DD-r²SCANH gives RbZn4P2As (P4/mmm) a calculated energy gap of 1.11 eV.
r²SCAN+D4+SOC gives Cd3Ga3Bi3SeS2 (Cm, #8) a N(E) within ~0.4 eV of EF of 0.036 states/eV per atom.